DFT results

PBE+U gives orthorhombic VPbGd3O8 in Cmcm, orthorhombic a formation energy of -3.16 eV per atom.
DFT (LDA) predicts that MnFeGe in P63/mmc (+0.5% biaxial strain in the (0001) plane) has a volume of 11.5 Å³ per atom.
PET-OMat-S (machine-learned potential) predicts that Sn3Ge5 in P3m1 (-1% biaxial strain in the (0001) plane) has a volume of 28.1 Å³ per atom.
rev-vdW-DF2 gives trigonal Ge2Ga2Te5 in P-3m1, trigonal (+2.4% biaxial strain parallel to (0001)) a lattice constant a of 4.220 Å, a density of 6.183 g/cm³ and a mean distance to the nearest neighbour of 2.871 Å.
DFT (LDA) predicts that cubic Zn3Na2Te4 in P-43m, cubic has a mean electron effective mass of 0.09 electron masses.
SevenNet-0 (machine-learned potential) predicts that Pb2ZrSnO6 in R3m has a formation energy of -1.96 eV per atom.
DFT-PBEsol predicts that hexagonal HgKSb in P63/mmc, hexagonal (under uniaxial strain of -4.5% in the [1-100] direction) has a mean transverse strain of 1.814 %.
DFT-PBE predicts that rhombohedral Nb4TaC5 in R-3m, rhombohedral has a calculated band gap of 0.00 eV.
DFT-PBE gives rhombohedral HgSiO3 in R32, rhombohedral a volume of 11.0 Å³ per atom.
PET-OMat-S+D3(BJ) (machine-learned potential) predicts that Al4SbPS3 in P-6m2 has a volume of 20.4 Å³ per atom.
DFT-PBE predicts that a sheet of Nb3SnSe2S6 (+3% biaxial strain in its plane) has an energy relative to the unstrained cell of 15.41 meV/atom and a mean in-plane stress, positive in tension of 2.105 N/m.
TPSS gives monoclinic SbAl2PAs2 in Cm, monoclinic (remark: doubtful: the gap is so narrow that the bands may be crossed or inverted) a calculated smallest direct gap of 1.130 eV.
DFT-PBE gives trigonal SnGe9Si6 in P3m1, trigonal a volume of 23.2 Å³ per atom.
vdW-DF-cx gives InBN2 in P-6m2 a volume of 14.8 Å³ per atom.
MACE-MPA-0 (machine-learned potential) predicts that hieratite (potassium hexafluorosilicate) (uniaxially strained by +3% along [111], zero transverse strain) has an energy relative to the unstrained cell of 1.206 meV/atom and a uniaxial stress, positive in tension of 0.799 GPa.
MACE-MPA-0 (machine-learned potential) gives hexagonal zirconium nitride in P63/mmc, hexagonal a shear modulus (Hill average) of 137.0 GPa, a Young's modulus (Hill average) of 342.1 GPa, an elastic constant C11 of 428.7 GPa, an elastic constant C12 of 112.2 GPa, an elastic constant C13 of 121.4 GPa and an elastic constant C33 of 474.0 GPa. Experiment gives ZrN (cubic rocksalt, Fm-3m) a shear modulus of 157 GPa. Experiment gives ZrN (fcc, Fm-3m) a Young's modulus of 510 GPa.
DFT (r2SCAN) gives tetragonal Cs3BrI2 in I4/mmm, tetragonal (-1.5% biaxial strain parallel to (001)) an energy relative to the unstrained cell of 2.280 meV/atom and a mean in-plane stress, positive in tension of -0.453 GPa.
PW91 predicts that Ti2CSn MAX phase in P63/mmc (+4.5% shear strain between [0001] and [1-100]) has a density of states within about 0.2 eV of the Fermi level of 0.480 states/eV per atom.
DFT-PBEsol gives orthorhombic Ti2SiGe in Pmmm, orthorhombic (under uniaxial strain of +1.6% in the [100] direction) a lattice constant a of 3.684 Å, a lattice constant b of 3.761 Å, a lattice constant c of 4.294 Å, a density of 5.483 g/cm³, a mean distance to the nearest neighbour of 2.632 Å and a shortest distance from Ti to its first shell of neighbours of 2.632 Å.
DFT-PBEsol predicts that Ba2CdO3 in C2/c has a mean electron effective mass of 0.40 electron masses.
MACE-MPA-0 (machine-learned potential) predicts that IrAl2 in P4/mmm has a volume of 17.0 Å³ per atom.
PET-OMat-S (machine-learned potential) predicts that monoclinic NiPtCo2Si4 in Pm, monoclinic (-1% biaxial strain parallel to (001)) has a volume of 12.6 Å³ per atom.
DFT (r2SCAN) predicts that Li2CdPb in Fm-3m has a density of states within about 0.2 eV of the Fermi level of 0.325 states/eV per atom, a mean Fermi velocity of 10.47 10⁵ m/s, a shear modulus (Hill average) of 17.30 GPa, a Young's modulus (Hill average) of 44.78 GPa, an elastic constant C11 of 43.46 GPa and an elastic constant C12 of 32.62 GPa.
DFT (r2SCAN) predicts that rhombohedral GaIn3SbP3 in R3m, rhombohedral (-1.5% biaxial strain parallel to (0001)) has an energy relative to the unstrained cell of 5.011 meV/atom and a mean in-plane stress, positive in tension of -2.060 GPa.
DFT-PBEsol predicts that Al4PAs3 in R3m (-1.5% biaxial strain in the (0001) plane) has a lattice constant a of 3.918 Å, a lattice constant c of 39.33 Å, a density of 3.465 g/cm³, a mean distance to the nearest neighbour of 2.406 Å, a shortest distance from Al to its first shell of neighbours of 2.370 Å and a longest distance from Al to its first shell of neighbours of 2.455 Å.
SevenNet-0 (machine-learned potential) gives orthorhombic Al5GaAs6 in Pmm2, orthorhombic a volume of 23.5 Å³ per atom.
DFT-PBEsol predicts that monoclinic BiCs2SbTe4 in C2/m, monoclinic (remark: doubtful) has a static dielectric constant of 32.5.
DFT (r2SCAN) gives monoclinic Pd2GeSi in P21/m, monoclinic (+1.5% biaxial strain parallel to (010)) a calculated band gap of 0.00 eV.
DFT-PBE gives cubic Li8SeS3 in Pm-3m, cubic a lattice constant a of 5.778 Å, a density of 1.986 g/cm³ and a mean distance to the nearest neighbour of 2.493 Å.
DFT-PBEsol gives monoclinic Sn2SiGeO8 in Pm, monoclinic a calculated smallest direct gap of 0.921 eV.
hybrid DFT (HSE06) gives VNbO4 in Cmmm (-4.5% uniaxial strain along [100]) a net magnetic moment of 0.33 μB per atom.
DFT-PBEsol predicts that monoclinic Pt2Co2GeSi3 in Pm, monoclinic has a mean distance from the Pt site to its 10 nearest neighbours of 2.633 Å.